| crystal | space group | case | theory | average outward movement of the atoms coordinating the defect site [Å] | maximum atomic displacement in the host lattice [Å] |
|---|---|---|---|---|---|
| HfZrO3S | Pmm2, #25 | neutral hafnium-on-zirconium antisite (HfZr), 24-atom cell | DFT (PBEsol) | -0.015 | 0.018 |